Simulation summary

PtAl (space group C2/m) was studied in r2SCAN, where its electrons per atom (filled shells, Pt 5d) equals 9.1, its band centre from the Fermi level (filled shells, Pt 5d) equals -4.08 eV, its electrons per atom (filled shells, Al 3p) equals 2.2 and its band centre from the Fermi level (filled shells, Al 3p) equals -4.70 eV.
Within r2SCAN, SrY4Si3O13 (space group P63, hexagonal) is found to have an electrons per atom (filled shells, Y 4d) of 1.1, a band centre from the valence band top (filled shells, Y 4d) of -2.82 eV, an electrons per atom (filled shells, Si 3p) of 0.9, a band centre from the valence band top (filled shells, Si 3p) of -4.18 eV, an electrons per atom (filled shells, O 2p) of 5.1 and a band centre from the valence band top (filled shells, O 2p) of -2.45 eV.
Within r2SCAN, ordered ScAs0.8P0.2 (space group I4/m, tetragonal) is found to have an electrons per atom (filled shells, Sc 3d) of 1.8, an electrons per atom (filled shells, As 4s) of 1.6, a band centre from the Fermi level (filled shells, As 4s) of -10.69 eV, an electrons per atom (filled shells, As 4p) of 4.1, a band centre from the Fermi level (filled shells, As 4p) of -2.60 eV and an electrons per atom (filled shells, P 3p) of 4.1.
Within r2SCAN, HfTi2Rh (space group P4/mmm, tetragonal) is found to have an electrons per atom (filled shells, Hf 5d) of 3.3, a band centre from the Fermi level (filled shells, Hf 5d) of -1.42 eV, an electrons per atom (filled shells, Ti 3d) of 2.8, a band centre from the Fermi level (filled shells, Ti 3d) of -1.70 eV, an electrons per atom (filled shells, Rh 4d) of 8.3 and a band centre from the Fermi level (filled shells, Rh 4d) of -3.37 eV.
Ba3Zn2Ge2 (space group C2/m, monoclinic) was studied in r2SCAN, where its electrons per atom (filled shells, Ge 4p) equals 3.9 and its band centre from the Fermi level (filled shells, Ge 4p) equals -1.67 eV.
CsRbKH3 (space group P21/m, monoclinic) was studied in r2SCAN+rVV10, where its electrons per atom (filled shells, H 1s) equals 1.6 and its band centre from the valence band top (filled shells, H 1s) equals -0.47 eV.
ordered RuGe0.5Si0.5 (space group P4/mmm, tetragonal) was studied in r2SCAN, where its electrons per atom (filled shells, Ru 4d) equals 7.5, its band centre from the Fermi level (filled shells, Ru 4d) equals -3.36 eV, its electrons per atom (filled shells, Ge 4s) equals 1.2, its band centre from the Fermi level (filled shells, Ge 4s) equals -10.47 eV, its electrons per atom (filled shells, Ge 4p) equals 2.5 and its band centre from the Fermi level (filled shells, Ge 4p) equals -5.50 eV.
Within r2SCAN+rVV10, herzenbergite (stannous sulfide) is found to have an electrons per atom (filled shells, Sn 5s) of 1.8, a band centre from the valence band top (filled shells, Sn 5s) of -5.95 eV, an electrons per atom (filled shells, Sn 5p) of 1.8, an electrons per atom (filled shells, S 3p) of 4.6 and a band centre from the valence band top (filled shells, S 3p) of -3.47 eV.
Within r2SCAN, Mg6In12Sn (space group R-3m, rhombohedral) is found to have an electrons per atom (filled shells, Sn 5p) of 3.3 and a band centre from the Fermi level (filled shells, Sn 5p) of -2.62 eV.
Within r2SCAN+rVV10, RbLiZnBr4 (space group P21/m, monoclinic) is found to have an electrons per atom (filled shells, Rb 4p) of 6.0, a band centre from the valence band top (filled shells, Rb 4p) of -9.63 eV, an electrons per atom (filled shells, Zn 3d) of 10, a band centre from the valence band top (filled shells, Zn 3d) of -5.65 eV, an electrons per atom (filled shells, Br 4p) of 5.7 and a band centre from the valence band top (filled shells, Br 4p) of -1.53 eV.
LiBeGaCl4 (space group P21/m) was studied in r2SCAN+rVV10, where its electrons per atom (filled shells, Ga 4s) equals 1.9, its band centre from the valence band top (filled shells, Ga 4s) equals -2.37 eV, its electrons per atom (filled shells, Ga 4p) equals 0.7, its electrons per atom (filled shells, Cl 3p) equals 5.4 and its band centre from the valence band top (filled shells, Cl 3p) equals -2.40 eV.
Within r2SCAN, Mn2FeZnN (space group P4/mmm) is found to have an electrons per atom (filled shells, Mn 3d) of 5.7, a band centre from the Fermi level (filled shells, Mn 3d) of -3.07 eV, an electrons per atom (filled shells, Fe 3d) of 6.7, a band centre from the Fermi level (filled shells, Fe 3d) of -2.84 eV, an electrons per atom (filled shells, Zn 3d) of 10 and a band centre from the Fermi level (filled shells, Zn 3d) of -7.63 eV.